Computed values

1. SnC2O4 (C2/c): HSE06 calculated minimum direct band gap 3.821 eV
2. Sr4OSe3 (P4/mmm): evGW0@PBEsol calculated minimum direct band gap 3.371 eV